FePd3Cu in Cmcm, (100) surface, 3.9 Å film by r²SCAN → density of states within about 0.2 eV of the Fermi level 0.567 states/eV per atom, largest spin moment on one atom 3.605 μB
tetragonal Ba2Y2Bi2S(100) surface in I4/mmm, No. 139, 10.3 Å film by HSE12s → density of states within about 0.2 eV of the Fermi level 0.868 states/eV per atom